First-principles data

PBEsol run on MnFe2Ni2 (R-3m), (0001) surface, 12.0 Å film finished: magnetic moment per atom = 1.71 μB/atom
OFR2 run on VRu3Si2 (P4/mmm) (remark: doubtful) finished: magnetic moment per atom = 0.13 μB/atom
HSE03 run on CoPdNi4B2 (Pm) finished: magnetic moment per atom = 0.34 μB/atom
r2SCAN run on YRu₂GeSi, (100) surface slab, thickness of about 8 Å, with substitution of the outermost Ru by Co (remark: doubtful) finished: magnetic moment per atom = 0.15 μB/atom
PBEsol run on Fe₂Al(1 0 1) (#139), 13.6 Å thick film finished: magnetic moment per atom = 1.28 μB/atom
HSE06 run on KFeCl₃ (#12) finished: magnetic moment per atom = 0.80 μB/atom
HSEsol run on MnAu₂Ag (#119) finished: magnetic moment per atom = 1.15 μB/atom
EV93 run on CsCuF3 (P4/mbm) finished: magnetic moment per atom = 0.08 μB/atom
HISS run on ScTa₄Fe₅ (#123) finished: magnetic moment per atom = 0.30 μB/atom
PBEsol run on U₂PN₂ (#164) finished: magnetic moment per atom = 0.26 μB/atom
PBEsol run on CoRh3Ni4Cu6 (Pm) finished: magnetic moment per atom = 0.40 μB/atom
TASK run on NpFe2Ge2 (I4/mmm), (100) surface, 4.0 Å film (remark: doubtful) finished: magnetic moment per atom = 0.04 μB/atom
r2SCAN run on Ti4MnSe8 (F-43m), (001) surface, 5.2 Å film finished: magnetic moment per atom = 0.54 μB/atom
PBEsol run on Sc₄MnAl₃ (#123) finished: magnetic moment per atom = 0.11 μB/atom
HSE06 run on Hf₂CrIn(1 1 0) (#123), 6.9 Å thick film (remark: doubtful) finished: magnetic moment per atom = 0.50 μB/atom
LDA run on MgCo₃Al₂, (110) surface slab, ~8 Å thick finished: magnetic moment per atom = 0.23 μB/atom